DFT results

Within PBEsol, interstitial N at the Σ9 (221)[1$\bar{1}$0] STGB in RuAl (CsCl type) (one solute atom per 0.80 nm²) (remark: not checked against measurements) is found to have a Δ(2γ_int) per solute atom in the Rice-Wang model, solute at its most stable site on either fracture surface (negative = embrittling) of -1.16 eV.